DFT results

r2SCAN run on Zn3Pd (I4/mmm), (112) surface finished: vacuum work function = 4.69 eV
r2SCAN run on Ga8AuCu2 (P4/mmm), (102) surface finished: vacuum work function = 4.34 eV
PBEsol run on TiPdPb (Pnma), (001) surface finished: vacuum work function = 4.12 eV
r2SCAN run on Sc3SnN (Pm-3m), (110) surface finished: vacuum work function = 2.82 eV